With GGA-PBEsol, we obtain for the (11-20) facet of TiNb3C3 (#160) (film 4.6 angstroms in thickness) a specific surface energy of 3.35 J/m2.

Calculations on the (100) facet of YPt5Al2 (#139) (film 8.1 angstroms in thickness) with optB88-vdW (remark: doubtful: it includes the strain energy of another functional's geometry) yield a specific surface energy of 1.85 J/m2.

Calculations on the (010) facet of IrP2 (#14) (film 11.6 angstroms in thickness) with r2SCAN+D3(BJ)-ATM yield a specific surface energy of 2.11 J/m2.

With PET-OMAD-S (machine-learned potential), we obtain for the (001) facet of Ti4Pd (#139) (film 8.5 angstroms in thickness) a specific surface energy of 1.48 J/m2.

Calculations on the (010) facet of AgGaTe2 (#14) (film 8.2 angstroms in thickness) with BEEF-vdW (remark: doubtful: it includes the strain energy of another functional's geometry) yield a specific surface energy of 0.22 J/m2.

With DFT-LDA, we obtain for the (010) facet of Ca6S5 (#12) (film 17.9 angstroms in thickness) (remark: doubtful: it includes the strain energy of another functional's geometry) a specific surface energy of 1.08 J/m2.

With HSE, we obtain for the (11-20) facet of HfZrNb2N4 (#156) (film 7.6 angstroms in thickness) (remark: doubtful: it includes the strain energy of another functional's geometry) a specific surface energy of 2.55 J/m2.

With HSE, we obtain for the (110) facet of ordered Mg0.5Hg0.5Se (#122) (film 4.2 angstroms in thickness) a specific surface energy of 0.25 J/m2.

Calculations on the (010) facet of CuIn2Se3Cl (#8) (film 10.2 angstroms in thickness) with SevenNet-l3i5 (machine-learned potential) yield a specific surface energy of 0.33 J/m2.

Calculations on the (100) facet of SrMgGaGe2 (#119) (film 8.6 angstroms in thickness) with HSE12s (remark: doubtful: it includes the strain energy of another functional's geometry) yield a specific surface energy of 0.78 J/m2.

Calculations on the (11-20) facet of InAl4N2P3 (#160) (film 7.3 angstroms in thickness) with r²SCAN yield a specific surface energy of 0.73 J/m2.

Calculations on the (11-20) surface of ilmenite NiTiO3 (R-3) (7.5 Å film) with HISS (remark: not the ground state; doubtful: it includes the strain energy of another functional's geometry) yield a specific surface energy of 1.55 J/m2.

With HSE, we obtain for the (11-20) surface of Ti3TaAl2C2 (P3m1) (6.1 Å film) (remark: doubtful: it includes the strain energy of another functional's geometry) a specific surface energy of 2.77 J/m2.

In experiments on TiO2 (rutile, P42/mnm), the mean surface energy is 2.2 J/m² (anhydrous surface). Calculations on the (110) facet of TiO2-II (#60) (film 3.5 angstroms in thickness) with Buckingham (force field) yield a specific surface energy of 1.74 J/m2.

Calculations on the (10-10) facet of Sr5Mg (#189) (film 6.1 angstroms in thickness) with GGA-PBEsol yield a specific surface energy of 0.45 J/m2.

With EAM (force field), we obtain for the (110) surface of CoPt5Ni4 (P4/mmm) (7.6 Å film) a specific surface energy of 2.50 J/m2.

Calculations on the (100) facet of Ce2Pd2In (#127) (film 3.8 angstroms in thickness) with GGA-PBEsol yield a specific surface energy of 1.41 J/m2.

Calculations on the (001) surface of Sr2Pd2In3 (C2/m) (13.9 Å film) with GGA-PBEsol yield a specific surface energy of 0.96 J/m2.

Calculations on the (110) facet of GaSn2Bi (#122) (film 6.8 angstroms in thickness) with GGA-PBEsol yield a specific surface energy of 0.50 J/m2.

With GGA-PBEsol, we obtain for the (110) facet of Pd5Ag3 (#69) (film 6.8 angstroms in thickness) a specific surface energy of 1.43 J/m2.

Calculations on the (110) surface of BaYNO (Pca21) (10.9 Å film) with SevenNet-0 (machine-learned potential) yield a specific surface energy of 0.57 J/m2.

With r²SCAN, we obtain for the (001) surface of CsAgCl2 (Cmcm) (8.3 Å film) a specific surface energy of 0.18 J/m2.

With HSE, we obtain for the (10-10) facet of PtB (#164) (film 10.6 angstroms in thickness) (remark: doubtful: it includes the strain energy of another functional's geometry) a specific surface energy of 1.73 J/m2.

Calculations on the (100) surface of BaCaCdAs2 (Cmc21) (8.8 Å film) with r2SCAN+rVV10 yield a specific surface energy of 0.99 J/m2.